Computed values

Compound  System  Theory  Remark  Reactive adsorption energy from the gas (negative if exothermic) [eV]
ZrCp(NMe2)3 adsorbed on Si(100)-(2×1), with one OH and one H on each dimer, and every OH on the same side of the row  coverage 0.85 per nm², reacted: ZrC11H24N3 (with H from the surface, on O)  HSE06-D3//r2SCAN+rVV10  not checked against measurements; other products may be lower  -2.53
atomic Cl adsorbed on α-cristobalite SiO2(101) with 2.4 OSiMe3 and 2.4 OH per nm²  coverage 0.61 per nm², reacted: on 1 Si, CH3 came loose from the slab, and in the surface 1 Si-C bond opened  r2SCAN+rVV10  not checked against measurements; one of several forms of this termination; other products may be lower  -1.46